Simulation summary

- Re at an Hf site in a-Hf41Si11N48, averaged over the different sites: r2SCAN meta-GGA (remark: not checked against measurements; a learned potential made the glass; the electronic state varies in some hops; some hops don't start from their lowest state; some hops end in hardly any well; sites were chosen for an easy hop of the host's atom) ΔE‡ for the hop into a neighboring Hf vacancy 1.61 eV, excess activation energy of vacancy-mediated hopping over Hf's own (hop barrier difference less vacancy binding) 0.29 eV